PBEsol ΔSCF on r2SCAN+rVV10 geometries run on bare Rh(111) slab, surface Rh atom (bonded to H and 9 Rh, and to C of the adsorbate; 0.2 Å above the adsorbate-free surface's top heavy atom) beside the adsorbed product of the step OMe* → H2C=O* + H* (earlier: OMe is adsorbed alone), coverage 1.01 per nm² (remark: the product may have lower forms) finished: Rh 3d5/2 binding energy (referenced to the Fermi level, calibrated to one measured line) = 307.02 eV, ΔBE(Rh 3d5/2) vs. the substrate peak = -0.19 eV